crystal	symmetry	case	functional	result
orthorhombic AsBa₂PY₂	No. 74	lattice fixed to that of Ba₂Sc₂AsP	PET-OMAD-S (machine-learned potential)	lowest optical phonon frequency at Γ (imaginary shown as negative) 49.55 1/cm
monoclinic Bi₃Br₂ISr₆	No. 12	-	MACE-MPA-0 (machine-learned potential)	lowest optical phonon frequency at Γ (imaginary shown as negative) 20.17 1/cm
monoclinic AsPPdRb₂	No. 11	(001) biaxial strain, ε = -2.4%	DFT (PBEsol)	lowest optical phonon frequency at Γ (imaginary shown as negative) 59.10 1/cm
tetragonal Zr-Pd compound Zr₈Pd	No. 139	-	PET-MAD-S 1.6 (machine-learned potential)	lowest optical phonon frequency at Γ (imaginary shown as negative) -37.52 1/cm
TaTiWMo	F-43m	-	DFT (PBEsol)	lowest optical phonon frequency at Γ (imaginary shown as negative) 161.2 1/cm; dimensionless electron–phonon coupling λ_el-ph 0.687; electron MFP at 300 K 4.780 nm
WPt2	Immm	+3% biaxial strain in the (001) plane	PET-OMAD-S (machine-learned potential)	lowest optical phonon frequency at Γ (imaginary shown as negative) 94.36 1/cm
zinc oxide (ZnO)	-	-	DFT-LDA	lowest optical phonon frequency at Γ (imaginary shown as negative) 94.65 1/cm
tetragonal Nb-V-Mn compound Nb₂VMn₃	No. 123	(110) biaxial strain, ε = +3%	HSE06 hybrid DFT	lowest optical phonon frequency at Γ (imaginary shown as negative) 103.5 1/cm
trigonal cadmium mercury zinc selenide (CdHgZn₂Se₄)	No. 156	-	r2SCAN meta-GGA	lowest optical phonon frequency at Γ (imaginary shown as negative) 20.54 1/cm; average lattice thermal conductivity at 300 K 1.744 W/m·K; basal-plane (⊥ c) lattice thermal conductivity at T = 300 K 2.169 W/m·K; isotropic average of the lattice thermal conductivity tensor at 300 K in the absence of isotopic disorder 1.782 W/m·K
cubic Rh-Sn-Pb compound Rh₄Sn₃Pb₅	No. 215	uniaxially strained by +2.4% along [110], zero transverse strain	r2SCAN meta-GGA	lowest optical phonon frequency at Γ (imaginary shown as negative) 40.62 1/cm
monoclinic C₄GeSi₄Sn	No. 8	-	DFT (PBEsol)	lowest optical phonon frequency at Γ (imaginary shown as negative) 102.9 1/cm
cubic Pd-In compound Pd₃In	No. 221	-0.8% axial strain in the [110] direction	DFT (PBEsol)	lowest optical phonon frequency at Γ (imaginary shown as negative) 123.9 1/cm